In2GaAlP4 in Pm, -3% uniaxial strain along [010] by GFN1-xTB (tight binding) (remark: without LO-TO splitting) → ω_max(Γ) 384 1/cm
cubic RhCo3 in Pm-3m, No. 221 by DFT-HSE06 → density of electronic states g(E) within roughly 0.2 eV on either side of the Fermi level 0.502 states/eV per atom, spin polarisation near the Fermi level -66.39 %, C11 242.2 GPa, C12 129.5 GPa, C44 -5.48 GPa, maximum atom-resolved spin moment 2.195 Bohr magnetons
trigonal ReVP2 in P-3m1, No. 164 by DFT-HSE06 → softest optical mode frequency at q = 0 (negative if unstable) 170.8 1/cm
orthorhombic In2Pd3Au in Amm2, No. 38, at the lattice parameters of AuAg3In2 by DFT (LDA) → density of electronic states g(E) within roughly 0.2 eV on either side of the Fermi level 0.465 states/eV per atom